RPBE on r²SCAN geometries run on Ni2Si (Pnma, orthorhombic), Bi on the Si site (remark: not checked against measurements) finished: solution energy (against bulk Bi and bulk Si) = 3.54 eV
PBEsol on r²SCAN geometries run on an extra Co atom in amorphous MgSiO3, charge 0, mean over cells' lowest sites (remark: not checked against measurements; a learned potential made the glass; an electronic state is unsure; the glass settled further in some cells; this method may prefer other sites) finished: solution energy (against bulk Co) = 3.46 eV, solution energy (against a free Co atom) = -2.36 eV
optB86b-vdW on r²SCAN geometries run on Mo3Al (Pm-3n), Ga on Al's site, rich limits set by the pure elements or spontaneous vacancies, ignoring other compounds (remark: not checked against measurements) finished: solution energy (Mo-rich, Ga from bulk Ga) = -0.66 eV, solution energy (Al-rich, Ga from bulk Ga) = 0.25 eV
RPBE on r²SCAN geometries run on single interstitial Pt atom in a-Ta2N, relaxed from the largest voids, mean over sites (remark: not checked against measurements; a learned potential made the glass; an estimate, as the glass settled further at some sites) finished: solution energy (against bulk Pt) = -0.74 eV
RPBE on r²SCAN geometries run on TaB2 (P6/mmm), Mn on Ta's site (remark: not checked against measurements) finished: solution energy (against bulk Mn and bulk Ta) = 0.83 eV
PBEsol on r²SCAN geometries run on Al2Pt (Fm-3m, cubic), Ta on the Pt site, rich limits set by the pure elements or spontaneous vacancies, ignoring other compounds (remark: not checked against measurements) finished: solution energy (Pt-rich, Ta from bulk Ta) = 5.03 eV, solution energy (Al-rich, Ta from bulk Ta) = 2.43 eV
PBEsol on r²SCAN geometries run on B2Ti (P6/mmm, hexagonal), In on the B site (remark: not checked against measurements; may not be converged with the cell's size) finished: solution energy (against bulk In and bulk B) = 8.58 eV
optB86b-vdW on r²SCAN geometries run on Al2Au (Fm-3m, cubic), Ge on the Au site, rich limits set by the pure elements or spontaneous vacancies, ignoring other compounds (remark: not checked against measurements) finished: solution energy (Au-rich, Ge from bulk Ge) = 1.45 eV, solution energy (Al-rich, Ge from bulk Ge) = 0.12 eV
DD-PBE0 on r²SCAN geometries run on interstitial Co in a-SiCN:H with 21 at.% H, charge +1, Fermi level at mid-gap, mean over cells' lowest sites (remark: not checked against measurements; the glass is a bond-switching model; the guest binds to a flaw of the glass in some cells; the glass settled further in some cells) finished: solution energy (against a free Co atom) = -2.77 eV
optB86b-vdW on r²SCAN geometries run on NZr (Fm-3m, cubic), Ir on the N site, rich limits set by the pure elements or spontaneous vacancies, ignoring other compounds (remark: not checked against measurements) finished: solution energy (Zr-rich, Ir from bulk Ir) = 2.88 eV, solution energy (N-rich, Ir from bulk Ir) = 5.70 eV
optB86b-vdW on r²SCAN geometries run on NV (P-6m2, hexagonal), Ge on the N site (remark: not checked against measurements) finished: solution energy (against bulk Ge and N2) = 7.65 eV
r²SCAN run on AlN2Ti (I4_1/amd, tetragonal), Cl interstitial defect, most stable site, Cl takes a site of N and pushes that atom out, Cl next to 3 Al and 3 Ti and 5 N, host N displaced off the lattice sites, Cl taken from Cl2 gas (remark: not checked against measurements; the small cell strains the interstitial, raising its energy) finished: solution energy (without zero-point energy) = 7.52 eV, solution energy (with zero-point energy) = 7.57 eV